Computed values

Ba2SiTe4 [P21/m, no. 11], La-for-Ba substitution (site 2 of 2), on 1 of 8 sublattice sites by DFT (r2SCAN) => calculated energy separation between the highest filled and lowest empty states 0.000 eV
SnGe5 [P63mc, no. 186], neutral interstitial Li, 48-atom simulation cell by hybrid DFT (HSE06) => calculated energy separation between the highest filled and lowest empty states 0.000 eV